compound  case  method  remark  result
Ge(100)-(2×1), with one H on each dimer atom  etch step (*Ge)2(*GeH)GeH + HCl(g) → (*Ge)(*GeH)GeHCl + *GeH (HCl breaking the Ge-Ge back bond), 1.28 nm² cell  transition-state theory on RPBE//r2SCAN+rVV10  r2SCAN+rVV10 missed its lab check on barriers; a lower path may exist  log10 of the rate of crossing the barrier in s⁻¹ (from the gas at 1 Torr, per free site, 25 °C) -26.0; log10 of the rate of crossing the barrier in s⁻¹ (from the gas at 1 Torr, per free site, 250 °C) -13.5; log10 of the rate of crossing the barrier in s⁻¹ (from the gas at 1 Torr, per free site, 600 °C) -6.7
noncrystalline SiO₂ surface with 4.1 OH per 100 Å²  etch step (*O)3SiF + CH3F(g) → (*O)2SiF2 + *OCH3 (CH3F breaking the Si-O back bond), at the Si that starts bonded to F at 1.58, O at 1.60, O at 1.61 and O at 1.63 Å, whose 1.63 Å bond breaks, 1.45 nm² cell  transition-state theory on RPBE//r2SCAN+rVV10  r2SCAN+rVV10 missed its lab check on barriers; one patch of a glass that a learned potential made; one site of one small amorphous model; the reference surface relaxed to a lower form; the surface is metastable, as it has a lower form  log10 of the rate of crossing the barrier in s⁻¹ (from the gas at 1 Torr, per free site, 25 °C) -45.0; log10 of the rate of crossing the barrier in s⁻¹ (from the gas at 1 Torr, per free site, 250 °C) -24.7; log10 of the rate of crossing the barrier in s⁻¹ (from the gas at 1 Torr, per free site, 600 °C) -13.7
Si(100)-(2×1):F with one F per dimer atom  etch step (*Si)2(*SiF)SiF + NH3(g) → (*Si)2(*SiF)Si(NH2) + HF(g) (NH3 replacing F), 1.18 nm² cell  transition-state theory on r2SCAN+rVV10  this method missed its lab check on barriers; the products lie above the transition state  log10 of the rate of crossing the barrier in s⁻¹ (from the gas at 1 Torr, per free site, 25 °C) -1.0; log10 of the rate of crossing the barrier in s⁻¹ (from the gas at 1 Torr, per free site, 250 °C) 0.4; log10 of the rate of crossing the barrier in s⁻¹ (from the gas at 1 Torr, per free site, 600 °C) 1.3; log10 of the rate constant of crossing the barrier in s⁻¹ (from the adsorbed state, 25 °C) -0.3; log10 of the rate constant of crossing the barrier in s⁻¹ (from the adsorbed state, 250 °C) 4.9; log10 of the rate constant of crossing the barrier in s⁻¹ (from the adsorbed state, 600 °C) 7.6
4H-SiC(000-1) with single-bilayer steps and hydrogen passivation everywhere but the reaction site  reaction SiH2(g) + CH3* → CH2(SiH3)* (insertion in a surface bond) at a surface Si atom at a step's edge, a neighbouring Si bears H, 2.62 nm² cell  transition-state theory on RPBE//r2SCAN+rVV10  not checked against measurements; a structure isn't fully relaxed  log10 of the rate of crossing the barrier in s⁻¹ (from the gas at 1 Torr, per free site, 1100 °C) -0.5; log10 of the rate of crossing the barrier in s⁻¹ (from the gas at 1 Torr, per free site, 1350 °C) 0.0; log10 of the rate of crossing the barrier in s⁻¹ (from the gas at 1 Torr, per free site, 1600 °C) 0.5
a-Si₃N₄ with 4.3 NH₂/nm² and 4.3 NH/nm²  etch step (*N)2(*NH)SiF + H2O(g) → (*N)(*NH)SiF(OH) + *NH (H2O breaking the Si-N back bond (to *N)), at the Si that starts bonded to F at 1.61, N at 1.70, N at 1.78 and N at 1.82 Å, whose 1.82 Å bond breaks, 1.16 nm² cell  transition-state theory on r2SCAN+rVV10  this method missed its lab check on barriers; its edge-sharing tetrahedra may be unusually reactive; one patch of a glass that a learned potential made; one site of one small amorphous model; the surface is metastable, as it has a lower form  log10 of the rate of crossing the barrier in s⁻¹ (from the gas at 1 Torr, per free site, 250 °C) -5.0; log10 of the rate of crossing the barrier in s⁻¹ (from the gas at 1 Torr, per free site, 600 °C) -2.4; log10 of the rate constant of crossing the barrier in s⁻¹ (from the adsorbed state, 25 °C) -11.2; log10 of the rate constant of crossing the barrier in s⁻¹ (from the adsorbed state, 250 °C) -1.5; log10 of the rate constant of crossing the barrier in s⁻¹ (from the adsorbed state, 600 °C) 3.6
Si₀.₅Ge₀.₅(100)-(2×1):H (one H per dimer atom)  etch step (*GeH)(*Si)2SiF + HF(g) → (*GeH)(*Si)SiF2 + *SiH (HF breaking the Si-Si back bond), at the Si that starts bonded to F at 1.62, Si at 2.35, Si at 2.36 and Ge at 2.46 Å, whose 2.36 Å bond breaks, 1.22 nm² cell  transition-state theory on rev-vdW-DF2//r2SCAN+rVV10  r2SCAN+rVV10 missed its lab check on barriers; one random arrangement of the alloy  log10 of the rate of crossing the barrier in s⁻¹ (from the gas at 1 Torr, per free site, 25 °C) -14.2; log10 of the rate of crossing the barrier in s⁻¹ (from the gas at 1 Torr, per free site, 250 °C) -6.8; log10 of the rate of crossing the barrier in s⁻¹ (from the gas at 1 Torr, per free site, 600 °C) -2.7; log10 of the rate constant of crossing the barrier in s⁻¹ (from the adsorbed state, 25 °C) -9.9; log10 of the rate constant of crossing the barrier in s⁻¹ (from the adsorbed state, 250 °C) -0.3; log10 of the rate constant of crossing the barrier in s⁻¹ (from the adsorbed state, 600 °C) 4.8
F-terminated m-HfO₂(-111) (18.3 F nm⁻²)  ligand transfer F* + B(CH3)3 → CH3* + BF(CH3)2, which hands CH3 to a top Hf atom (originally bonded to 5 F and 3 O), 1.31 nm² cell  transition-state theory on r2SCAN+rVV10  this method missed its lab check on barriers; the starting site has a lower form; the surface is metastable, as it has a lower form  log10 of the rate of crossing the barrier in s⁻¹ (from the gas at 1 Torr, per free site, 150 °C) -12.2; log10 of the rate of crossing the barrier in s⁻¹ (from the gas at 1 Torr, per free site, 250 °C) -9.9; log10 of the rate of crossing the barrier in s⁻¹ (from the gas at 1 Torr, per free site, 350 °C) -8.4; log10 of the rate constant of crossing the barrier in s⁻¹ (from the adsorbed state, 150 °C) -4.9; log10 of the rate constant of crossing the barrier in s⁻¹ (from the adsorbed state, 250 °C) -1.9; log10 of the rate constant of crossing the barrier in s⁻¹ (from the adsorbed state, 350 °C) 0.1
otherwise hydrogen-terminated Si(001) 2x1 surface  reaction SiHCl3(g) → SiHCl2* + Cl* (dissociative adsorption; SiHCl2 goes to the Sn atom and Cl to the Si atom) at the two atoms of one dimer (bare Si and bare Sn), 2.36 nm² cell  transition-state theory on rev-vdW-DF2//r2SCAN+rVV10  r2SCAN+rVV10 missed its lab check on barriers  log10 of the rate of crossing the barrier in s⁻¹ (from the gas at 1 Torr, per free site, 400 °C) -0.2; log10 of the rate of crossing the barrier in s⁻¹ (from the gas at 1 Torr, per free site, 600 °C) 0.1; log10 of the rate of crossing the barrier in s⁻¹ (from the gas at 1 Torr, per free site, 800 °C) 0.4; log10 of the rate of crossing the barrier in s⁻¹ (from the gas at 1 Torr, per free site, 1000 °C) 0.6; log10 of the rate constant of crossing the barrier in s⁻¹ (from the adsorbed state, 400 °C) 8.1; log10 of the rate constant of crossing the barrier in s⁻¹ (from the adsorbed state, 600 °C) 8.9